iridium (space group Fm-3m, No. 225), one iodine atom captured by a single vacancy, equilibrated vacancies, P_HI = P_H<sub>2</sub> = 1 bar, provided no compound phase forms / RPBE on rescaled r²SCAN geometries (remark: not checked against measurements) / log10 of the solubility in I atoms per host atom (100 °C): -69.7 / log10 of the solubility in I atoms per host atom (400 °C): -40.8 / log10 of the solubility in I atoms per host atom (800 °C): -27.3